1. MgFeAl4 [Pmma]: DFT (r2SCAN) atomic volume 16.0 A^3/atom